Calculated properties

La2Cu4ZnSi3 (C222) by HSE06 hybrid DFT → density of states within about 0.4 eV of the Fermi level 0.334 states/eV per atom
Hf8Ni4AsP3 (Cm) by DFT (PBEsol) → density of states within about 0.4 eV of the Fermi level 0.650 states/eV per atom, energy of mixing from Hf2NiP and Hf2NiAs in the P21/m structure 2.264 meV/atom
IrPt3 (Pm-3m), v_Ir⁰ center, 32 atoms/cell by r2SCAN meta-GGA → density of states within about 0.4 eV of the Fermi level 1.413 states/eV per atom
RbAg3Se2 (C2/m), Ag_Rb⁰ center, 36 atoms/cell by DFT (PBEsol) → density of states within about 0.4 eV of the Fermi level 0.120 states/eV per atom